First-principles data

With HSE06 (relaxed in HSE06), we obtain for nitrogen incorporated in place of oxygen in a low-density amorphous InGaZnO4 network (mass density 5.53 g/cm³) (at an O site originally bonded to Zn at 2.07 Å, In at 2.09 Å, In at 2.15 Å, Zn at 2.17 Å, Fermi level at the conduction band minimum, against ½N2 and ½O2) (remark: a learned potential made the glass; not checked against measurements, and a related check on crystals missed; one site in one model) a formation energy in charge state +1 of 5.78 eV, a formation energy in charge state 0 of 4.49 eV and a formation energy in charge state -1 of 3.97 eV.

With r2SCAN+rVV10//rev-vdW-DF2, we obtain for CCHCHCHC adsorbed on Ru(0001) with an O precoverage of 9.8 nm⁻² (surface cell area 1.02 nm²) (remark: the same calculation in rev-vdW-DF2 missed its lab check on clean surfaces) a formation energy relative to CH4(g) and H2(g) of 6.10 eV and a change in adsorption energy relative to the clean surface (positive = weaker binding) of 1.83 eV.

With rev-vdW-DF2, we obtain for Ir(111) with adsorbed CHCHCHCCHO (remark: this method missed its lab check) an energy of formation from CH4(g), H2O(g) and H2(g) of 4.71 eV.

Calculations on AlH(N(CH3)2) on the Al/Ir-terminated IrAl(110) surface with RPBE//rev-vdW-DF2 (remark: the same calculation in rev-vdW-DF2 missed its lab check; a bond is so stretched that an adsorbate may be little more than its pieces) yield an E_form using solid Al and CH4, NH3 and H2 gases as references of 0.02 eV.